Calculated properties

PBEsol gives a 4-atom Rh cluster on θ-TaN(0001) with a full layer of NH in the sites of the next N (most stable three-dimensional or standing geometry) (remark: an idealized termination) a shortest Rh-Rh bond length in the cluster of 2.40 angstrom, a min. distance to a surface nitrogen atom of 2.14 angstrom, a Q_Bader of the cluster of 0.11 e, a net Hirshfeld spin moment of the cluster of 0.0 Bohr magnetons and an E_adh, frozen free-cluster reference (positive = bound) of 2.62 eV.
PBE0-D3(BJ)//ωB97X-D3(BJ) gives the dissociation of gaseous Co(CO)(NO)(OH2) into Co(NO)(OH2) and CO (remark: not checked against measurements) a BDE(0 K) of 1.56 eV.
BEEF-vdW on rev-vdW-DF2 geometries predicts that an ordered monolayer of the phosphonic acid C4H11O3P (R-PO(OH)2 → RPO3* + H2, R = butyl) on bare W(110) (4.04 molecules per nm², 2 per cell) (remark: not checked against measurements) has a SAM formation energy per molecule vs the unfunctionalized surface and gas-phase precursor (negative if exothermic) of -3.21 eV and a work function of the unfunctionalized surface of 5.07 eV.
optB88-vdW on rev-vdW-DF2 geometries gives an ordered monolayer of the thiol C18H38S (R-SH → RS* + ½ H2, R = octadecyl) on Cu(100) (clean surface) (4.51 molecules/nm², 2 per cell) (remark: this kind of calculation missed its lab check; without the metal adatoms that real thiolates bind; such changes were mostly too negative; noisy by about 0.05 eV) a change in work function after coating (Δφ) of -1.84 eV.
PBEsol ΔSCF on r²SCAN+rVV10 geometries predicts that a Cl atom (in Cl3Si; bonded to Si; one of 3 alike) of reacted SiCl4 (split into Cl3Si (on O) and Cl (on Hf)) on OH-terminated amorphous HfO2 (6.7 OH nm⁻²) (0.84 nm⁻² coverage) (remark: not checked against measurements; one small patch, and a learned potential made the glass; other products may be lower) has a Cl 2p3/2 binding energy minus that of Cl bonded to Si in gaseous SiCl4 of -1.69 eV.
PBE0-D3(BJ) on r²SCAN+rVV10 geometries gives the reaction Si-C + H2 → Si-H + H-C of one molecule with one Si-C bond in organosilicate glass (SiCOH) with CH2 as a quarter of its bridges (modelled as Si32C16O48H32) (at one 1.88 Å bond picked as typical, with the attacked Si bonded to 2 O and 2 C, and the leaving C to 2 H and 2 Si at angles of 107°, 108° and 118° to the bond) (remark: barely checked against measurements; the glass is a bond-switching model; other bonds change too; probably about 0.2 eV too low, to judge by coupled cluster on molecules) a TS energy (relative to the isolated molecule and bare glass) of 2.92 eV and an activation barrier ΔE‡ referenced to the molecule's most stable precursor state at the bond of 3.05 eV.
r²SCAN+rVV10 on rescaled r²SCAN geometries predicts that H bound to the Ni vacancy in NiSi (Pnma) (H adjacent to 1 Ni and 1 Si, including the cost of creating the Ni vacancy, relative to gas-phase H2 and pure nickel) (remark: not checked against measurements) has a dissolution energy neglecting zero-point vibrations of 2.76 eV and a dissolution energy with r2SCAN zero-point correction of 2.81 eV.
transition-state theory on ωB97M-V//r²SCAN+rVV10 predicts that bis(ethylcyclopentadienyl)ruthenium adsorbed on a full inhibitor layer of dichlorodimethylsilane (bound by SiMe2Cl2 + H* → SiC2H6Cl* + HCl; 2.8 per nm²), less one molecule per cell, on amorphous SiO2 surface with an OH density of 4.1 nm⁻² (surface cell area 1.45 nm²) (remark: not checked against measurements; one patch of a glass that a learned potential made; the slab has a lower form; with estimated vibrations) has an Arrhenius Ea for molecular desorption at 250 °C of 0.87 eV, a base-10 logarithm of the rate constant for desorption of the intact molecule in s⁻¹ at 150 °C of 7.8, a base-10 logarithm of the rate constant for desorption of the intact molecule in s⁻¹ at 250 °C of 9.8 and a base-10 logarithm of the rate constant for desorption of the intact molecule in s⁻¹ at 350 °C of 11.2.
r²SCAN+rVV10 predicts that fluorinated wurtzite ZnO(0001), with 5.6 bridging F per nm², after replacing 5.5 O per nm² by 2 F each (1.08 nm² cell) (remark: the polar slab has an unscreened field) has a number of back bonds broken in the simulation cell of 0.0.
ωB97M-V//ωB97X-D3(BJ) predicts that the gas-phase ion-pair formation e⁻ + InMe2(NMe3) → InMe2⁻ + NMe3⁺ + e⁻ (remark: not checked against measurements) has a thermochemical onset at 0 K of 7.18 eV.
r²SCAN-D4//PBE0-D3(BJ) predicts that the gas-phase reaction Al(CH3CH(CH2)CH3)2Cl → Al(CH3CH(CH2)CH3)Cl + CH3CH(CH2)CH3 (remark: not checked against measurements) has a reaction enthalpy at 298 K of 299.3 kJ mol⁻¹.
ωB97M-V//ωB97X-D3(BJ) predicts that the gas-phase ion-pair formation e⁻ + TaCl(OMe) → Ta(OMe)⁺ + Cl⁻ + e⁻ (remark: not checked against measurements; a ground state's spin is unsure; spin-contaminated) has a thermochemical onset at 0 K of 8.48 eV.
r2SCAN predicts that interstitial O in amorphous InGaZnO4 (at a site where it rests at charge 0 as a peroxide ion, with O bonded to Ga at 1.96 Å, Zn at 2.07 Å, In at 2.38 Å, and O bonded to Ga at 2.05 Å, Ga at 2.12 Å, In at 2.38 Å) (remark: a learned potential made the glass; not checked against measurements, and a related check on crystals missed; a single hole may be bound too weakly; one site in one model; includes a lasting rearrangement of the glass) has an effective U parameter (correlation energy) of -0.25 eV.
PBEsol + dilute-defect thermodynamics gives the Ni self-interstitial in Ni2Si (Pnma) (remark: not checked against measurements; a host atom left its site as it relaxed; may depend on the cell's size) an effective E_f of the defect in stoichiometric material at low T of 3.42 eV.
LDA gives wurtzite-type AlN with erbium substituted on 25% of the cation sites (0 GPa, one Al36Er12N48 quasirandom supercell, spatially uniform +P to −P switching through P6_3/mmc) (remark: not checked against measurements) a switching barrier Eb of 182.4 meV per formula unit, an end-point energy difference of the switching path (final minus initial) at fixed dopant arrangement of 8.9 meV per formula unit and a spontaneous polarisation along c, taken as half the switched charge of 114.2 μC cm⁻².
optB88-vdW//rev-vdW-DF2 gives N2H4* dissociation to 2 NH2* on the Rh(111) surface covered with 2.0 CH2CHCH2 per nm² (supercell area of 1.01 nm²) (remark: the same calculation in rev-vdW-DF2 missed its lab check on clean surfaces' barriers; any barrier to entering the layer is left out) a saddle-point energy with respect to the gaseous reactant of -0.91 eV.